cubic yttrium aluminum nitride (Y₃AlN) (space group Pm3̄m, cubic), (100) slab by r2SCAN => surface energy 1.2 J/m2
monoclinic bismuth magnesium oxide (Bi₄MgO₉) (space group P2/c, monoclinic) by HSE06, with r²SCAN's spin-orbit correction => theoretical band gap in the photodiode 2.39 eV
cubic BaPt₂ intermetallic (space group Fd3̄m, cubic) by r2SCAN => spin polarisation of the current, negative for the minority spin 0.00 %, lowest plasma frequency of any direction 3.40 eV, highest plasma frequency of any direction 3.40 eV, resistivity times mean free path 20.5 10⁻¹⁶ Ω m², resistivity times mean free path, along the best axis 20.5 10⁻¹⁶ Ω m², resistivity times mean free path, along the worst axis 20.5 10⁻¹⁶ Ω m²
tetragonal copper gallium tin sulfide (CuGaSnS₄) (space group I4̄, tetragonal) by r²SCAN+rVV10 => shear modulus 27 GPa, Young's modulus 68 GPa
tetragonal BaTiO₃ by r2SCAN => theoretical least direct gap 2.70 eV; vs lab value: smallest direct gap 3.05 eV (298 K, optical absorption)
tetragonal lanthanum manganese iron silicide (LaMnFeSi₂) (space group P4/nmm, tetragonal) by r2SCAN => net magnetic moment 0.0 μB/atom
tetragonal CuIn₃P₂S₂ (space group P4̄m2, tetragonal), (001) slab by r2SCAN => surface energy 0.3 J/m2
tetragonal platinum vanadium oxide (PtVO₄) (space group I4₁md, tetragonal) by the spin-polarised Bethe-Salpeter equation (on G0W0's levels from HSE06) => energy of the lowest d-d exciton by the Bethe-Salpeter equation 1.11 eV
hexagonal TaRu₇ intermetallic (space group P6̄m2, hexagonal) by the Boltzmann equation for a metal (r²SCAN, scaled by Ziman's formula, with PBEsol's spin-orbit correction) => phonon-limited resistivity at 77 K by Ziman's formula in r2SCAN, with any correction for spin-orbit coupling 3.20 μΩ cm
Heusler Co₂MnSn by r²SCAN, with independent particles => film's extinction coefficient k at 365 nm 2.96, film's refractive index n at 365 nm 2.09
rhombohedral calcium rhodium germanide (CaRh₃Ge₇) (space group R3̄c, rhombohedral), (112̄0) slab by r²SCAN+rVV10 => surface energy 1.5 J/m2
cubic indium gallium sulfide (InGa₂S₄) (space group Fd3̄m, cubic) by r2SCAN => bulk modulus 72 GPa
WMn2B4 (space group Immm) by PBEsol => mean spin polarisation of a current that phonons alone scatter 38 %, largest spin polarisation along any direction of a current that phonons alone scatter 54 %, size of the mean spin polarisation of a current that phonons alone scatter 38 %, phonon-limited resistivity at 300 K along the best direction 10.15 μΩ cm
Dy3AlS6 (space group Cmc21) by HSE06+D3 (remark: 4f levels left out) => theoretical least direct gap 3.11 eV
orthorhombic V₆Cr₅Al intermetallic (space group Immm, orthorhombic) by r2SCAN => bulk modulus 126 GPa
orthorhombic barium holmium silver selenide (BaHoAgSe₃) (space group Cmcm, orthorhombic) by a thermal average over PBEsol's bands (fitted to HSE06's) => holes' conductivity mass on HSE06's bands 0.595 mₑ